First-principles data

According to TASK, a Ga vacancy near the Al₂O₃/As-terminated In₀.₅Ga₀.₅As(001) interface (distance 2.4 Å into In₀.₅Ga₀.₅As from interface 2, As-terminated (001) lower face of In₀.₅Ga₀.₅As meeting Al₂O₃, site coordinated by 4 As) (remark: one site in one model; a metastable level in HSE06; the defect moves or rebonds away from this site; not converged with the cell's size; the same calculation in HSE06 missed its lab check) has an E(+3/+2) − EV, with EV of In₀.₅Ga₀.₅As of 0.49 eV and an E(0/-1) − EV, with EV of In₀.₅Ga₀.₅As of 0.48 eV.